Fe5Co3B8 [Cm] by DFT (r2SCAN) (remark: doubtful: it includes the strain energy of another functional's geometry) => alloy formation enthalpy from the Pnma parent compounds FeB and CoB 27.74 meV/atom